We ran GFN1-xTB (tight binding) on ZrMo3S8 (space group Pmm2) (remark: doubtful: it relaxed to a cell whose proportions differ from the given one's by over 8%) and found that its computed minimum vertical band gap is 0.177 eV. We ran GW (G₀W₀@PBE) on trigonal Al$_3$PAs$_2$ (space group #156) (+4.5% shear strain between [11-20] and [0001]) and found that its computed minimum vertical band gap is 2.546 eV. When monoclinic Ce$_3$ZrO$_8$ (space group #12) (at 20 GPa) is calculated with LDA, the computed minimum vertical band gap is 2.213 eV. We ran PBEsol on cubic MgIr$_2$O$_4$ (space group #227) (+2% biaxial strain in the (001) plane) and found that its computed minimum vertical band gap is 0.933 eV. When rhombohedral Al$_7$As$_4$Sb$_3$ (space group #160) is calculated with HSE06, the computed minimum vertical band gap is 1.252 eV. When 2H-SnS$_2$ (space group #164) (+2% uniaxial strain along [1-100], other dimensions held) is calculated with GW (G₀W₀@PBE), the computed minimum vertical band gap is 2.362 eV. Experiment gives unstrained SnS2 (CdI2 type, P-3m1) a smallest direct gap of 2.88 eV (single crystal, forbidden direct transitions, optical absorption). We ran HSE06@PBE on trigonal Ga$_2$AlBN$_4$ (space group #156) and found that its computed minimum vertical band gap is 4.404 eV. We ran PBEsol on YbH2 (space group Pnma) (remark: 4f levels left out) and found that its computed minimum vertical band gap is 3.744 eV. When As2Se3 (space group C2/m) (+4.5% biaxial strain in the (100) plane, other dimensions held) is calculated with PBE+D3(BJ), the computed minimum vertical band gap is 0.521 eV. In the lab, unstrained As2Se3 (phase not stated) shows a smallest direct gap of 2.0 eV (single crystal, 300 K, optical absorption). We ran HSE06+D3(BJ) on rhombohedral TiSiC$_2$ (space group #160) (+1.6% uniaxial strain along [0001], other dimensions held) and found that its computed minimum vertical band gap is 2.161 eV. When zinc-blende ZnS (space group F-43m) is calculated with GW (G₀W₀@PBEsol), the computed minimum vertical band gap is 3.334 eV. Experimentally, ZnS (F-43m) has a band gap of 3.54 eV (sphalerite, 298 K). We ran PBE0@PBE on BaSrHf2O6 (space group P4/mmm) and found that its computed minimum vertical band gap is 6.406 eV.